Computed values

| Crystal | Theory | Remark | log10 of an upper bound on the rate constant in s⁻¹ at 300 °C, in 100 Pa of N2 |
|---|---|---|---|
| gas-phase reaction AlBr2I → AlBrI + Br | a collision-limit estimate on ωB97M(2)//PBE0-D3(BJ) with Lindemann falloff | not checked against measurements | -23.0 |
| the gas-phase reaction Ru(C2H5)Cp(CO)2 → Ru(C2H5)Cp(CO) + CO | a collision-limit estimate on r²SCAN-D4//PBE0-D3(BJ) with Lindemann falloff | not checked against measurements; the bound may be far too high | 2.0 |
| gas-phase reaction CH3C(CH3)NH → CH3CNH + CH3 | a collision-limit estimate on PBE0-D3(BJ) with Lindemann falloff | not checked against measurements | -14.2 |
| gas-phase reaction Al(C2H5)I2 → AlI2 + C2H5 | a collision-limit estimate on r²SCAN-D4//PBE0-D3(BJ) with Lindemann falloff | not checked against measurements | -6.4 |
| the gas-phase reaction CH3C(CH3)NH → CH3C(CH3)N + H | a collision-limit estimate on PBE0-D3(BJ) with Lindemann falloff | not checked against measurements | -16.6 |
| gas-phase reaction CH2CHCHCCH2 → CH2CHCHCCH + H | a collision-limit estimate on CCSD(T)//PBE0-D3(BJ) with Lindemann falloff | not checked against measurements | -15.0 |
| the gas-phase reaction MoH2Cp2 → MoHCp2 + H | a collision-limit estimate on ωB97M(2)//PBE0-D3(BJ) with Lindemann falloff | not checked against measurements | -9.4 |
| gas-phase reaction CH3C(O)CHCO → OCCHCO + CH3 | a collision-limit estimate on CCSD(T)//PBE0-D3(BJ) with Lindemann falloff | not checked against measurements | -13.3 |
| the gas-phase reaction CoCp2 → Co + [CH]1[CH][CH][CH]([CH]2[CH][CH][CH][CH]2)[CH]1 | transition-state theory on PBE0-D3(BJ) with Lindemann falloff | the same calculation in ωB97M-V missed its lab check on main-group rates; the saddle lies below the separated products; a ground state's spin is unsure; a bond opens before this saddle, over an unknown barrier; the products need a change of spin | -18.4 |
| the gas-phase reaction CH2CHCHO → CH2CHCO + H | a collision-limit estimate on ωB97M(2)//PBE0-D3(BJ) with Lindemann falloff | not checked against measurements | -17.0 |
| gas-phase reaction Co(CO)3(NO) → Co(CO)3 + NO | a collision-limit estimate on r²SCAN-D4//PBE0-D3(BJ) with Lindemann falloff | not checked against measurements; the program warned about an electronic state | -5.2 |
| gas-phase reaction SiCl3CH2CHCH2 → CH2CHCH2 + SiCl3 | a collision-limit estimate on CCSD(T)//PBE0-D3(BJ) with Lindemann falloff | not checked against measurements; the program warned about an electronic state | -10.9 |
| gas-phase reaction WCl4 → WCl3 + Cl | a collision-limit estimate on r²SCAN-D4//PBE0-D3(BJ) with Lindemann falloff | not checked against measurements | -18.6 |
| gas-phase reaction SiCl3OCH(CH3)2 → SiCl3OCHCH3 + CH3 | a collision-limit estimate on PBE0-D3(BJ) with Lindemann falloff | not checked against measurements | -12.9 |
| the gas-phase reaction AlCpI2 → AlI2 + Cp | a collision-limit estimate on ωB97M(2)//PBE0-D3(BJ) with Lindemann falloff | not checked against measurements | -10.4 |
| gas-phase reaction Pt(MeCp)(CH3)3 → Pt(CH3)3 + MeCp | a collision-limit estimate on ωB97M(2)//PBE0-D3(BJ) with Lindemann falloff | not checked against measurements; far from the other functionals | -9.8 |